Simulation summary

When Si–Si bond cleavage in the silicon cluster model SiH₃-SiH₃ by HF₂⁻ in aqueous solution (6 further explicit waters, etchant at 1 mol/L, direct path with no adduct) is calculated with LC-ωPBE-D3(BJ)/SMD//B3LYP-D4 (remark: this method missed its lab check), the Gibbs energy barrier at 25 °C (largest rise from the reactants or any minimum reached first) is 112.5 kJ/mol and the log10 of the Eyring rate per bond in s⁻¹ (25 °C, 1 mol/L of etchant) is -6.9.

When the Ge-Ge bond-breaking attack of NH₂O⁻(aq) on the GeH₂(OH)-GeH₃ cluster model of germanium (3 further explicit waters, etchant at 1 mol/L, associative path) is calculated with ωB97M-V/SMD//B3LYP-D4 (remark: this method missed its lab check; ωB97M-V's barriers for Ge and SiGe are far above those from measured etch rates), the Gibbs energy barrier at 25 °C (largest rise from the reactants or any minimum reached first) is 75.8 kJ/mol, the log10 of the Eyring rate per bond in s⁻¹ (25 °C, 1 mol/L of etchant) is -0.5 and the log10 of the second-order Eyring rate constant per bond in L mol⁻¹ s⁻¹ (25 °C, dilute limit) is -0.5.

When the breaking of the Al-O bond in a cluster model of Al₂O₃, AlCl₂(H₂O)-OAl(OH)₂(H₂O), on reaction with HF in the aqueous phase (3 further explicit waters, etchant at 1 mol/L, a path on which the metal first binds the new group) is calculated with LC-ωPBE-D3(BJ)/SMD//B3LYP-D4 (remark: this method missed its lab check; the metal has fewer neighbors than in many solids, so may react far more easily than its film; the metal may hold too few waters; ωB97M-V's barriers on metals are below measured ones; forms with a further bridge, which can be much lower, were left out), the Gibbs energy barrier at 25 °C (largest rise from the reactants or any minimum reached first) is 40.8 kJ/mol and the log10 of the Eyring rate per bond in s⁻¹ (25 °C, 1 mol/L of etchant) is 5.7.

We ran PBE0-D3(BJ)/SMD//B3LYP-D4 on the breaking of the Mo-O bond in a cluster model of MoO₃, MoO₂(OH)-OMoO₂OH, on reaction with HF in the aqueous phase (no further explicit waters, etchant at 1 mol/L, a path on which the metal first binds the new group) (remark: this method missed its lab check; the metal has fewer neighbors than in many solids, so may react far more easily than its film; the metal may hold too few waters; ωB97M-V's barriers on metals are below measured ones; forms with a further bridge, which can be much lower, were left out) and found that its Gibbs energy barrier at 25 °C (largest rise from the reactants or any minimum reached first) is 40.9 kJ/mol and its log10 of the Eyring rate per bond in s⁻¹ (25 °C, 1 mol/L of etchant) is 5.6.